Computed values

We ran HSE06, with the vacuum from r²SCAN+rVV10 on α-zirconium nitride iodide (0 0 1) and found that its HSE06 ionization potential is 6.39 eV and its E_vac − E_CBM (HSE06, most stable face) is 4.23 eV.